Simulation summary

When Hf4FeIr3 [I4/mmm] is calculated with BLYP+SOC, the magnetic moment is 0.2 μB per atom.

When Zn2MoO4 [C2/c] (under uniaxial strain of -1.2% in the [010] direction) is calculated with WC (remark: doubtful), the m_e* is 0.45 m0.